First-principles data

PET-OMat-S (machine-learned potential) run on AgAu8 (I4/mmm, no. 139) (remark: without LO-TO splitting) finished: maximum zone-center phonon frequency (no LO-TO splitting) = 136 cm⁻¹
MACE-MPA-0 (machine-learned potential) run on La2As4O8BrCl (I4/mmm, no. 139) (remark: without LO-TO splitting) finished: maximum zone-center phonon frequency (no LO-TO splitting) = 532 cm⁻¹
PBEsol run on CdAgSr2 (P2_1/m, no. 11) (remark: without LO-TO splitting) finished: maximum zone-center phonon frequency (no LO-TO splitting) = 123 cm⁻¹
PET-OMat-S (machine-learned potential) run on Mn2V6Hf (C2/m, no. 12) (remark: without LO-TO splitting) finished: maximum zone-center phonon frequency (no LO-TO splitting) = 299 cm⁻¹